Computed values

formula & experiment & theory & calculated E$_{g}$ [eV] \\
\hline
cubic Heusler Mn$_{3}$Ga & Mn3Ga (tetragonal DO22, I4/mmm): band gap 0 eV (a metal, no gap) & HISS & 0.00 \\